At the BLYP level, a neutral C vacancy (next to 3 Mo and 3 Ta) in TaNbMo2C2 [P3m1] (24-atom cell) shows a density of states within about 0.4 eV of the Fermi energy of 0.570 states/eV per atom.